[PBE+U] GdPt2GeSi (space group P4/nmm): net spin moment = 1.45 Bohr magnetons per atom
[DFT (PBE)] Ti2Fe2Pb (space group P4/mbm): largest on-site spin moment = 1.760 μ_B
[optB88-vdW] TaTiS3Te (space group P3m1), with the lattice vectors of TaMoS3Te: DOS near EF (about ±0.2 eV) = 0.957 states/eV per atom
[DFT (PBEsol)] MgCdZn2O4 (space group Pm): CBM effective mass = 0.18 mₑ